DFT results

Formula	Space group	Method	Remark	Pugh ratio (K/G)	Longitudinal wave velocity [km/s]	S-wave velocity VS [km/s]	Mean sound velocity vm [km/s]	T_Debye [K]	Lower limit of lattice thermal conductivity [W/mK]
Ta4C2AsP	P-6m2	r2SCAN meta-GGA	metallic, and in good metals electrons carry most of the heat	1.66	5.84	3.37	3.74	464	1.2
Al6(BO3)5F3	P63/m	r2SCAN meta-GGA	-	1.55	9.62	5.66	6.27	900	2.7
La2Pd3Si	Pmm2	r2SCAN meta-GGA	metallic, and in good metals electrons carry most of the heat	4.39	3.87	1.62	1.83	193	0.50
Zr3PdPtAuZn3	P-6	r2SCAN meta-GGA	metallic, and in good metals electrons carry most of the heat	3.11	4.48	2.13	2.39	274	0.72